Simulation summary

| Compound | Symmetry | Case | Functional | Remark | Result |
|---|---|---|---|---|---|
| Ga2AlP2Sb | P3m1 | at 3 GPa | PET-MAD-S 1.6 (machine-learned potential) | - | average lattice thermal conductivity at room temperature 22.71 W/mK; phonon thermal conductivity κ_ph in the plane normal to c at room temperature 26.72 W/mK; phonon thermal conductivity along the c-axis at room temperature 14.70 W/mK; direction-averaged lattice contribution to the thermal conductivity at room temperature with every element isotopically pure 23.14 W/mK |
| LaBiAl2O6 | R3 | +3% biaxial strain in the (0001) plane, other dimensions held | HSE06 | - | calculated smallest direct gap 4.614 eV |
| Ti3AlC | Pm-3m | +2.25% uniaxial strain along [110] | optB88-vdW | - | electronic DOS in a window of about ±0.2 eV centered on the Fermi energy 0.648 states/eV per atom; strain energy E_s 4.799 meV per atom; σ_uniaxial (tensile > 0) 4.703 GPa |
| BeCdSeTe₂Zn | #5 | - | PET-OMat-S+D3(BJ) (machine-learned potential) | without LO-TO splitting | highest optical phonon frequency at Γ 476 cm^-1 |